MnBeZn2O4 (I-42m), under uniaxial strain of -0.8% in the [110] direction; DFT-r2SCAN; min. optical phonon freq. at Γ (imag. as negative): 142.8 cm⁻¹
chalcopyrite CdSnAs2; DFT-PBEsol (remark: without LO-TO splitting); ω_max(Γ): 223 cm⁻¹
ZrS2 (P63mc), -3% (0001) biaxial strain; rSCAN; theoretical bandgap energy: 1.1 eV [expt.: unstrained ZrS2 (phase not stated): band gap 1.68 eV (indirect)]
YBiO2S (P3m1), lattice parameters set to LaBiO2S values; DFT-HSE06; theoretical direct band gap: 3.609 eV
WMoPtAl (F-43m); EAM (force field); bulk modulus B: 192 GPa
RbKH2Cl4 (I422); DFT-r2SCAN; static dielectric constant: 8
CdSn3Se4 (P4/mmm), strained +4.5% in shear between [100] and [001]; DFT-PBEsol; min. optical phonon freq. at Γ (imag. as negative): 20.97 cm⁻¹
BaGeTe2 (R-3m); DFT-HSE06 (remark: doubtful: it includes the strain energy of another functional's geometry); formation enthalpy: -0.9 eV/atom